First-principles data

Q: What does r2SCAN ΔSCF on r2SCAN+rVV10 geometries give for a C atom (bonded to O and Co, and to Si of the surface) of intact adsorbed Co(CO)3(NO) on bare Si(100) slab with p(2×2) dimer buckling (surface concentration Γ = 0.85 nm⁻²) (remark: not checked against measurements; less sure, as electrons probably drifted into a level that the hole pulls down)?
A: The C 1s CLS vs. gaseous Co(CO)3(NO) (C site bonded to O and Co) is -2.70 eV and the final-state (screening) part of the C 1s shift (relative to C bonded to O and Co in gaseous Co(CO)3(NO)) is -2.75 eV.

Task: estimate the RPBE ΔSCF on r2SCAN+rVV10 geometries result for a C atom (bonded to 3 H and C) of intact adsorbed EtSH on bare TiN (100) substrate (surface concentration Γ = 0.86 nm⁻²) (remark: not checked against measurements; the hole is probably overscreened in this small cell).
Answer: core-level C 1s binding-energy shift (relative to C bonded to 3 H and C in gaseous EtSH, after adding the adsorbate-free surface's work function) -1.86 eV

Q: What does HSE06 ΔSCF on r2SCAN+rVV10 geometries give for a C atom (in C5H7O2; bonded to H and 2 C) of reacted acetylacetone (enol) (split into C5H7O2 (on Hf) and H (on O)) on hydroxylated m-HfO2(-111) slab with 2.3 singly coordinated and 2.3 bridge-bonded OH groups per nm² of surface (surface concentration Γ = 0.76 nm⁻²) (remark: not checked against measurements; other products may be lower)?
A: The C 1s binding energy shift relative to C bonded to H and 2 C in gas-phase acetylacetone is -0.62 eV.

Q: What does r2SCAN ΔSCF on r2SCAN+rVV10 geometries give for a C atom (bonded to 3 H and Ga; one of 2 alike) of intact adsorbed GaMe3 on F-terminated amorphous Al2O3 (7.2 F nm⁻²) (surface concentration Γ = 0.90 nm⁻²) (remark: not checked against measurements; one small patch, and a learned potential made the glass; the surface is metastable, as it has a lower form; at best metastable, as a reacted form is lower; a bond of the surface opens)?
A: The C 1s BE shift relative to C coordinated to 3 H and one Ga in trimethylgallium (TMG) vapor is 0.37 eV, the initial-state part of the C 1s shift (relative to C bonded to 3 H and Ga in gaseous GaMe3) is 1.23 eV and the final-state (screening) part of the C 1s shift (relative to C bonded to 3 H and Ga in gaseous GaMe3) is -0.86 eV.

Task: estimate the PBEsol ΔSCF on r2SCAN+rVV10 geometries result for a C atom (in C4F5; bonded to F and 2 C, and to Si of the surface) of reacted hexafluorobutadiene (split into C4F5 (on Ni and Si) and F (on Si)) on clean NiSi(010) surface (indexed in Pnma with b as the shortest axis) (surface concentration Γ = 0.89 nm⁻²) (remark: not checked against measurements; the thin slab distorts; the surface is metastable, as it has a lower form; other products may be lower).
Answer: core-level C 1s binding-energy shift (relative to C bonded to 2 C and F in gaseous C4F6, after adding the adsorbate-free surface's work function) -3.51 eV

Task: estimate the r2SCAN ΔSCF on r2SCAN+rVV10 geometries result for a C atom (bonded to 2 H and 2 C; 1.9 Å above the adsorbate-free surface's top heavy atom) of intact adsorbed 3-hexyne on 0.5 ML O(3-fold hollow)/Mo(110)-(2×1) (surface concentration Γ = 0.89 nm⁻²) (remark: not checked against measurements; a bond of the surface opens).
Answer: core-level C 1s binding-energy shift (relative to C bonded to 2 H and 2 C in gaseous hexyne, after adding the adsorbate-free surface's work function) -1.85 eV, initial-state part of the C 1s shift (relative to C bonded to 2 H and 2 C in gaseous hexyne, after adding the adsorbate-free surface's work function) 0.47 eV and final-state (screening) part of the C 1s shift (relative to C bonded to 2 H and 2 C in gaseous hexyne, after adding the adsorbate-free surface's work function) -2.32 eV

Task: estimate the r2SCAN ΔSCF on r2SCAN+rVV10 geometries result for a C atom (in C5H4N; bonded to N and C, and to O of the surface) of reacted pyridine (split into C5H4N (on Ir and O) and H (on Ir)) on Ir(111) with one fcc-bound O atom per four top-layer Ir atoms (2×2 periodicity) (surface concentration Γ = 0.98 nm⁻²) (remark: not checked against measurements; other products may be lower).
Answer: core-level C 1s binding-energy shift (relative to C bonded to H, N and C in gaseous pyridine, after adding the adsorbate-free surface's work function) 0.72 eV, initial-state part of the C 1s shift (relative to C bonded to H, N and C in gaseous pyridine, after adding the adsorbate-free surface's work function) 3.06 eV and final-state (screening) part of the C 1s shift (relative to C bonded to H, N and C in gaseous pyridine, after adding the adsorbate-free surface's work function) -2.34 eV

Task: estimate the RPBE ΔSCF on r2SCAN+rVV10 geometries result for a C atom (bonded to 2 H and C, and to Rh of the surface; one of 2 alike) of intact adsorbed C2H4 on clean Rh(111) surface (surface concentration Γ = 1.01 nm⁻²) (remark: not checked against measurements).
Answer: C 1s binding energy shift with respect to C bound to 2 H and another C in gaseous C2H4 (adsorbate-free surface's work function added) -2.04 eV

Q: What does PBEsol ΔSCF on r2SCAN+rVV10 geometries give for a C atom (in C6H18N3Sn; bonded to 3 H and N; one of 6 alike) of reacted Sn(NMe2)4 (split into C6H18N3Sn (on Co and Si) and C2H6N (on Si)) on bare CoSi2(111), ending in a Si-Co-Si trilayer (coverage 0.91 per nm²) (remark: not checked against measurements; other products may be lower)?
A: The work-function-corrected C 1s binding energy shift (adsorbate-free surface Φ added) from C bonded to 3 H and N in tetrakis(dimethylamido)tin(IV) vapour is -0.19 eV.

Q: What does r2SCAN ΔSCF on r2SCAN+rVV10 geometries give for a C atom (in C4H4S; bonded to H, C and S, and to Ru of the surface) of reacted thiophene (rearranged) on clean Ru(0001) surface (surface concentration Γ = 0.99 nm⁻²) (remark: not checked against measurements; other products may be lower)?
A: The core-level C 1s binding-energy shift (relative to C bonded to H, C and S in gaseous thiophene, after adding the adsorbate-free surface's work function) is -1.48 eV, the initial-state part of the C 1s shift (relative to C bonded to H, C and S in gaseous thiophene, after adding the adsorbate-free surface's work function) is 1.49 eV and the final-state (screening) part of the C 1s shift (relative to C bonded to H, C and S in gaseous thiophene, after adding the adsorbate-free surface's work function) is -2.97 eV.

Q: What does r2SCAN ΔSCF on r2SCAN+rVV10 geometries give for a C atom (in C3H9Si; bonded to 3 H and Si; C-Si 1.86 Å; one of 2 alike) of the adsorbed product of the step SiMe3(NMe2) → SiMe3* + NMe2* on bare (111) surface of cubic bixbyite In2O3 (surface concentration Γ = 0.56 nm⁻²) (remark: not checked against measurements; the product may have lower forms)?
A: The C 1s core-level shift (CLS) from the C site with 3 H and one Si as nearest neighbors in an isolated DMATMS molecule is -0.61 eV, the initial-state C 1s binding-energy shift vs. C bound to 3 H and Si in gas-phase (dimethylamino)trimethylsilane (DMATMS) is 0.40 eV and the C 1s XPS shift, final-state part (ref. C bonded to 3 H and 1 Si in SiMe3(NMe2) gas) is -1.01 eV.

Q: What does r2SCAN ΔSCF on r2SCAN+rVV10 geometries give for a C atom (in C2H5O; bonded to 3 H and C) of reacted Si(OEt)4 (split into C6H15O3Si (on O) and C2H5O (on Si)) on dehydrated amorphous SiO2 with strained, exposed Si sites and 1.4 free OH/nm² (surface concentration Γ = 0.69 nm⁻²) (remark: not checked against measurements; one small patch, and a learned potential made the glass; the surface is metastable, as it has a lower form; other products may be lower)?
A: The core-level C 1s binding-energy shift (relative to C bonded to 3 H and C in gaseous Si(OEt)4) is 0.19 eV, the initial-state part of the C 1s shift (relative to C bonded to 3 H and C in gaseous Si(OEt)4) is 0.97 eV and the final-state (screening) part of the C 1s shift (relative to C bonded to 3 H and C in gaseous Si(OEt)4) is -0.78 eV.

Q: What does r2SCAN ΔSCF on r2SCAN+rVV10 geometries give for a C atom (bonded to 3 H and C) of intact adsorbed EtOH on hydroxylated (0001) slab of wurtzite ZnO (bridging OH: 5.6 nm⁻²) (surface concentration Γ = 0.92 nm⁻²) (remark: not checked against measurements; the slab has an unscreened polarization field; at best metastable, as a reacted form is lower; a bond of the surface opens)?
A: The core-level C 1s binding-energy shift (relative to C bonded to 3 H and C in gaseous EtOH) is -2.06 eV, the initial-state part of the C 1s shift (relative to C bonded to 3 H and C in gaseous EtOH) is -0.60 eV and the final-state (screening) part of the C 1s shift (relative to C bonded to 3 H and C in gaseous EtOH) is -1.46 eV.

Q: What does PBEsol ΔSCF on r2SCAN geometries give for v_{C} in 4H-silicon carbide (4H polytype, charge 0, on the C site with 4 Si at 1.89 Å, atom: C with 4 Si at 1.89 to 1.98 Å, 3.0 Å from the defect) (remark: such values missed their lab check)?
A: The ΔE_B(C 1s) relative to the same site in the perfect lattice is 0.25 eV and the C 1s binding energy minus its site-averaged value in the defect-free lattice is 0.27 eV.

Task: estimate the r2SCAN ΔSCF on r2SCAN+rVV10 geometries result for a C atom (bonded to 3 H and C; one of 2 alike) of intact adsorbed acetylacetone (enol) on bare GaAs (110) substrate (surface concentration Γ = 0.74 nm⁻²) (remark: not checked against measurements).
Answer: C 1s core-level shift with respect to C bound to 3 H and one C in gas-phase acetylacetone, 1.49 Å from its non-hydrogen neighbour -0.77 eV, initial-state part of the C 1s shift (relative to C bonded to 3 H and C in gaseous Hacac, 1.49 Å from its heavy neighbour) 0.93 eV and final-state (screening) part of the C 1s shift (relative to C bonded to 3 H and C in gaseous Hacac, 1.49 Å from its heavy neighbour) -1.70 eV

Q: What does PBEsol ΔSCF on r2SCAN+rVV10 geometries give for a C atom (bonded to 3 H and O; one of 4 alike) of intact adsorbed Hf(OMe)4 on β-Si3N4(0001) surface with 6.0 NH2 and 6.0 NH groups per nm² (surface concentration Γ = 0.67 nm⁻²) (remark: not checked against measurements)?
A: The C 1s XPS chemical shift from C bound to 3 H and one O in gas-phase hafnium(IV) methoxide is -1.58 eV.